Computed values

Within DFT-r2SCAN, the Pdᵢ defect in WO₃ [P2₁/c] (remark: the spin is unsure; a lower state may be missing) is found to have a local moment on the Pd atom (charge +1, in its PAW sphere) of 0.76 μB.